Calculated properties

polar orthorhombic hafnia [Pca21, #29], nitrogen on the oxygen site, charge +2, spin 1/2, on the O site with 3 Hf at a mean 2.10 Å, about C1 symmetry, nucleus: Hf with 6 O at 1.99 to 2.28 Å and 1 N at 2.10 Å, 2.1 Å from the atom with the most spin
functional: DFT-HSE06
remark: the electron may be partly the host's own; the isotropic part lacks core polarization
A_iso(¹⁷⁷Hf): -15.5 MHz
¹⁷⁷Hf anisotropic hyperfine parameter b (A∥ = a + 2b): 2.08 MHz